According to r2SCAN+rVV10, Ca1 Mg1 Te2 (R-3m, rhombohedral) has a maximum eigenvalue of the hole effective-mass tensor of 0.99 m_0, a VB1–VB2 splitting at the VBM of 0.08 eV, a minimum energy separation to the next conduction band for states near the CBM of 0.07 eV and a minimum splitting between the top two valence bands near the VBM of 0.00 eV.

At the r2SCAN meta-GGA level, Al2 Ge1 O6 Zn1 (R3, rhombohedral) shows a maximum eigenvalue of the hole effective-mass tensor of 2.83 m_0, a VB1–VB2 splitting at the VBM of 0.27 eV, a minimum energy separation to the next conduction band for states near the CBM of 3.00 eV and a minimum splitting between the top two valence bands near the VBM of 0.10 eV.